First-principles data

crystal & space group & case & method & remark & surface energy [J/m2] \\
\hline
ordered Rb0.5K0.5Cl(110) surface & Fm-3m & t_film = 10.8 Å & DFT-LDA & doubtful: it includes the strain energy of another functional's geometry & 0.27 \\
Y2PtAs2(10-10) surface & P63mc & t_film = 14.7 Å & DFT (PBEsol) & - & 1.48 \\
Sc2Se(100) surface & Pnma & t_film = 3.6 Å & r²SCAN+D3(BJ)-ATM & - & 1.15 \\
TaNbC2 & R3m & (11-20) surface, 7.7 Å film & r²SCAN+SOC & doubtful: it includes the strain energy of another functional's geometry & 3.52 \\